Computed values

Formula & Symmetry & Case & Theory & Remark & Result \\
\hline
MgMnSi & No. 129 & (100) surface plane, 5.7 Å film & HSE06 & doubtful: the result may owe much to the strain of another method's geometry & largest local spin magnetic moment μ$_{spin}$ 3.711 μ_B \\
Ti$_{6}$N$_{2}$O & No. 162 & (10-10) surface plane, 17.8 Å film & r²SCAN+D3(BJ)-ATM & - & calculated band gap E$_{g}$ 0.00 eV \\